Calculated properties

| Crystal | Space group | System | Theory | Remark | Result |
|---|---|---|---|---|---|
| wurtsalt ZrZnN2 | #156 | - | GGA-PBEsol | - | atomic volume 12.1 Å3/atom |
| orthorhombic RhNbAs2 | #62 | - | MACE-MPA-0 (machine-learned potential) | without LO-TO splitting | highest-frequency Γ mode without LO–TO splitting 205 cm-1 |
| monoclinic Al7As5Sb2 | #8 | neutral Cu_{i}, 28-atom simulation cell | r²SCAN | - | computed gap between the highest occupied and lowest unoccupied levels 0.000 eV |
| tetragonal Al3Ga4InP8 | #111 | Ge_{P} (next to 1 Al, 2 Ga and 1 In), on 1 of 16 sublattice sites | r²SCAN | - | a 5.505 Å; c-axis lattice parameter 11.18 Å; average distance from the dopant site to its 4 nearest neighbors 2.477 Å; relative variation of the volume per atom 0.797 % |
| triclinic Cu2C3S3 | #2 | Al_{C} (site 1 of 3), on 1 of 12 sublattice sites | r²SCAN | - | ΔE_sub 0.37 eV |
| CaF2-type Al2Pt | - | Cr_{Pt}, on 1 of 8 sublattice sites | GGA-PBEsol | - | density of states within about 0.4 eV of the Fermi energy 0.478 states/eV per atom; degree of spin polarisation around EF -6.89 %; total spin moment per cell 1.935 μ_B; largest atomic spin magnetic moment 1.694 μ_B |
| Co5PdCu2O2 | I4/mmm | - | GGA-PBEsol | - | magnetization M 0.67 μB per atom |
| monoclinic VHf2Te6 | #12 | atomically thin sheet, layer count 2 | GGA-PBEsol | - | magnetization M 0.18 μB per atom |
| tetragonal GaNi2Ti | #123 | neutral Ni_{Ti}, 32-atom supercell, elemental reference states | vdW-DF2 | doubtful: it includes the strain energy of another functional's geometry | energy of formation -0.03 eV |
| monoclinic Ni8Co4Fe | #12 | (100) face, film 11.6 angstroms in thickness | r²SCAN | - | magnetization M 1.25 μB per atom |
| orthorhombic Ni3Fe2Mn | #38 | (110) face, film 3.7 angstroms in thickness | BLYP | - | density of states within about 0.2 eV of the Fermi energy 1.057 states/eV per atom; degree of spin polarisation around EF -72.60 %; largest atomic spin magnetic moment 3.810 μ_B |
| trigonal CuIr4RuW2 | #156 | - | r²SCAN | - | E_form -0.08 eV atom⁻¹ |